Calculated properties

* tetragonal Fe₆PSi [No. 123]: DFT (PBE) formation energy per atom -0.28 eV/atom
* cubic IrSbTe [No. 198]: DFT (PBE) net magnetization 0.00 μB per atom
* orthorhombic BiCu₂NaO₄ [No. 63]: DFT (r2SCAN) formation energy per atom -1.07 eV/atom
* BiFeO3 [Cm]: r²SCAN+U computed band-gap energy 2.02 eV
* hexagonal Cl₂O₈W₃ [No. 168]: DFT (r2SCAN) formation energy per atom -2.09 eV/atom
* trigonal PtSSe [No. 156]: r²SCAN+D4 formation energy per atom -0.44 eV/atom
* Cs4CdSb2Cl12 [R-3m]: r²SCAN+rVV10 atomic volume 31.4 A^3/atom
* tetragonal CoI₄Na₂ [No. 121]: DFT (r2SCAN) atomic volume 45.0 A^3/atom
* monoclinic F₇SmZr [No. 4]: the free ion's multiplets 300 K effective moment of the f-block ion in the free-ion limit 1.6 μ_B
* rhombohedral H₃NaSi [No. 160]: DFT (r2SCAN) mass per unit volume 1.24 g/cm³, formation energy ΔEcp relative to the most competing phases 67 meV atom⁻¹, cohesive energy (E_coh) 2.60 eV/atom
* monoclinic Cl₄CrCuF [No. 15]: r²SCAN+U current spin polarization along the optimal direction 0.0 %, maximal altermagnetic spin-splitting energy 0.00 eV, average AM spin splitting 0.000 eV, E(lowest non-altermagnetic order) − E(lowest altermagnetic order) -6.9 meV per magnetic atom
* rhombohedral Br₆PbTh [No. 148]: r²SCAN+rVV10 mass per unit volume 5.35 g/cm³, formation energy ΔEcp relative to the most competing phases 52 meV atom⁻¹, cohesive energy (E_coh) 3.87 eV/atom